Computed values

Compound  Space group  System  Method  Remark  Formation energy E_f [eV]
AlGa3B2P6  Pm  neutral P-on-Ga antisite (site 3 of 3), 24-atom cell, from the pure elements  PBEsol+D3(BJ)  doubtful: it includes the strain energy of another functional's geometry  2.0